Calculated properties

With r2SCAN shifted to the HSE06 gap, we obtain for LaCmO2Cl2 in P4mm a direct-transition absorption onset at α = 1 × 10⁴ cm⁻¹ of 5.86 eV, a calculated E_onset − E_g of 0.24 eV, a direct-transition absorption onset at α = 10 × 10⁴ cm⁻¹ of 5.95 eV, an optical absorption coefficient for vertical transitions at a wavelength of 589 nm of 0.00 per μm and a maximum theoretical PV efficiency for a 0.5-micrometer-thick absorber (direct absorption only) of 0.0 %.